First-principles data

ordered Mg0.25Hg0.75Se0.75Te0.25 (space group No. 156) (-3% biaxial strain in the (11-20) plane) was studied in PET-MAD-S 1.6+D3(BJ) (machine-learned potential), where its volume equals 29.1 Å³/atom.